Simulation summary

* CsKHgPb (space group Ama2): DFT (r2SCAN) Debye temperature ΘD from the average sound velocity 90.55 K